First-principles data

formula & symmetry & method & result \\
\hline
orthorhombic CaPd$_{3}$In$_{5}$ & Cmcm, No. 63 & r2SCAN & average QTAIM atomic volume of Ca 18.0 Å^3; average QTAIM atomic volume of Pd 26.0 Å^3; average QTAIM atomic volume of In 22.3 Å^3 \\
tetragonal Gd$_{2}$Mo$_{2}$O$_{7}$ & I4$_{1}$/a, No. 88 & r2SCAN+U & electron effective mass m* 1.70 m0 \\
Tl3As2Br9 & Cm & r2SCAN+rVV10 & conduction-band effective mass along b 0.29 m0; effective mass of conduction electrons along a direction inclined 12° to the reciprocal lattice vector a* 0.37 m0; effective mass of electrons at an angle of 12° to the crystallographic c axis 0.48 m0 \\
trigonal Th$_{2}$PON & P3m1, No. 156 & r2SCAN & average QTAIM atomic volume of Th 19.7 Å^3; average QTAIM atomic volume of P 28.1 Å^3; average QTAIM atomic volume of O 13.2 Å^3; average QTAIM atomic volume of N 16.1 Å^3 \\
triclinic C$_{28}$H$_{18}$N$_{4}$O$_{4}$S$_{4}$ & P$\bar{1}$, No. 2 & r2SCAN+rVV10 & average QTAIM atomic volume of C 9.5 Å^3; average QTAIM atomic volume of H 6.0 Å^3; average QTAIM atomic volume of O 14.1 Å^3; average QTAIM atomic volume of N 22.3 Å^3; average QTAIM atomic volume of S 24.2 Å^3 \\
Sr4Sn5Ge2 & P2/m & r2SCAN & N(E$_{F}$) 0.43 per eV per atom \\
monoclinic Fr$_{2}$SiB$_{4}$O$_{9}$ & C2, No. 5 & r2SCAN & B–O nearest-neighbor distance 1.36 Å; Si–O nearest-neighbor distance 1.61 Å; Fr–O nearest-neighbor distance 3.11 Å \\
SrIrF6 & C2/m & r2SCAN & Ir–F nearest-neighbor distance 1.92 Å; Sr–F nearest-neighbor distance 2.61 Å \\
rhombohedral ZrCr$_{3}$ & R$\bar{3}$m, No. 166 & r2SCAN & ρ × λ (worst axis) 41.1 ×10⁻¹⁶ Ω m²; spin polarisation of the current -4 % \\
cubic Cs$_{2}$AgGdCl$_{6}$ & Fm$\bar{3}$m, No. 225 & r2SCAN+rVV10 & energy above the convex hull 0.0 meV/atom; E$_{coh}$ 3.90 eV/atom; density ρ 4.06 g/cm³ \\
tetragonal ordered Ca$_{3}$Ga$_{0.5}$Al$_{0.5}$ & I4/mmm, No. 139 & r2SCAN & Ca 3d partial density of states at the Fermi level per eV per Ca atom 0.60; Ga 4s partial density of states at the Fermi level per eV per Ga atom 0.046; Ga 4p partial density of states at the Fermi level per eV per Ga atom 0.58; Al 3p partial density of states at the Fermi level per eV per Al atom 0.69 \\
heidornite (Na$_{2}$Ca$_{3}$B$_{5}$O$_{8}$(SO$_{4}$)$_{2}$(OH)$_{2}$Cl) & - & r2SCAN & electron effective mass m* 0.57 m0 \\
monoclinic KInP$_{2}$S$_{7}$ & C2, No. 5 & r2SCAN & principal EFG component V$_{zz}$ at the K site 1.30 ×10²¹ V/m²; asymmetry parameter η of the K EFG tensor 0.62; magnitude of e²qQ/h at the K site 1.90 MHz; highest pure quadrupole resonance frequency of potassium 1.01 MHz; principal EFG component V$_{zz}$ at the In site -2.40 ×10²¹ V/m²; asymmetry parameter η of the In EFG tensor 0.20 \\
monoclinic AgZn$_{2}$F$_{6}$ & C2/m, No. 12 & r2SCAN & mean combined spin moment of each Ag atom and the polarization it induces 1 μ_B \\
monoclinic Na$_{2}$CrVSe$_{4}$ & P2/m, No. 10 & r2SCAN & magnetization M 0.6 μB/atom \\
Hf2Pt3Ag & P4mm & r2SCAN & Hf 5d partial density of states at the Fermi level per eV per Hf atom 0.38; Pt 5d partial density of states at the Fermi level per eV per Pt atom 0.11; Ag 4d partial density of states at the Fermi level per eV per Ag atom 0.014 \\